Simulation summary

## triclinic RbCdGeAs₂(100) slab (P1̄)
r2SCAN meta-GGA results
ionization potential: 2.37 eV

## tetragonal RhPdPb₄ (I422)
DFT (PBEsol) results
formation energy: -0.14 eV per atom

## CdTeI (C2/m)
HSE06+D3 results
net magnetic moment: 0.00 μB per atom

## tetragonal YCuAsO (P4/nmm)
HSE06 hybrid DFT results
formation energy: -1.80 eV per atom

## monoclinic Cu₂ZrTe₃ (C2/m)
DFT (PBEsol) results
volume: 24.0 Å³ per atom

## monoclinic Sc₅HfN₅(101̄) slab (Cm)
RPBE results
adsorption energy of CO by RPBE: -2.76 eV

## tetragonal TmCu₂Ge₂ (I4/mmm)
r2SCAN meta-GGA results
remark: 4f moments left out
net magnetic moment: 0.00 μB per atom

## rhombohedral InGeSe(0001) slab (R3̄m)
the study of adsorption in HSE06+D4 (starting from r2SCAN's structures) results
adsorption energy of O by HSE06+D4: 2.77 eV
adsorption energy of S by HSE06+D4: 1.66 eV
adsorption energy of O less that of S by HSE06+D4: 1.101 eV

## monoclinic Hg₂SnS₂Br₂ (P2₁/c)
r2SCAN+rVV10 results
formation energy: -0.50 eV per atom

## Tl3LaO6 (P21/m), gap: HSE06, wavelength: 589, thickness: 500
r2SCAN meta-GGA results
theoretical Kane energy of the transition across the least direct gap: 1.23 eV

## B2 ZrCo (Pm-3m), (110) surface
the study of a molecule's splitting in DFT (r2SCAN, on a path from the gas that only a learned potential relaxed) results
remark: on (110)
barrier to splitting gaseous H2O in r2SCAN: 0.00 eV

## orthorhombic Cs₂TiAs₂O₈ (Pnma)
r2SCAN meta-GGA results
density: 3.79 g/cm³
energy above competing phases: 25 meV/atom
cohesive energy: 4.71 eV/atom